Calculated properties

vertical CdI₂/HfS₂ heterostructure of monolayers; r2SCAN+rVV10; binding energy Eb: 11.4 meV/Å²; interlayer distance: 3.57 angstrom; interface dipole (ID): -0.0841 eV
Cmc21 Sr2Nb2O7(010) on Cmce BaB2Se6(001); r2SCAN+rVV10; W_sep: 0.323 J m-2; closest atomic contact across the interface: 2.88 angstrom; dipole-induced potential shift at the interface: 0.0125 eV
hexagonal Al₅C₃N(0001) covered by cubic V₃Si(111); r2SCAN+rVV10 with HSE06 band edges (remark: this method failed a lab check: a barrier's change between two metals on one substrate); n-type barrier height: 0.372 eV; p-type barrier height: 1.93 eV
cubic SrTl(110) grown on B3 BeTe(110); r2SCAN+rVV10 (remark: this method failed a lab check: work of separation); W_sep: 0.782 J m-2
P42/nmc Zn3P2(100) on F-43m BP(110); r2SCAN+rVV10 with HSE06 band edges; valence band lineup (Zn₃P₂ measured from BP): 0.415 eV; conduction band lineup (Zn₃P₂ measured from BP): -0.364 eV
cubic SrTiO₃(110)/bixbyite Gd₂O₃(110) heterostructure; r2SCAN+rVV10 with HSE06 band edges (remark: 4f levels left out); valence band lineup (SrTiO₃ measured from Gd₂O₃): 0.100 eV; conduction band lineup (SrTiO₃ measured from Gd₂O₃): -1.96 eV
Zn₀.₂₅Cd₀.₇₅S/GaAs, (110) orientation, at the in-plane lattice constant of Ge; HSE06 + SOC; valence band lineup (Zn₀.₂₅Cd₀.₇₅S measured from GaAs): -1.41 eV; calculated energy gap of Zn₀.₂₅Cd₀.₇₅S: 2.29 eV; calculated energy gap of GaAs: 1.31 eV
CuTi on amorphous ZrO2; r²SCAN (remark: a learned potential made the glass; this method failed a lab check: effective work function on HfO₂); EWF: 3.79 eV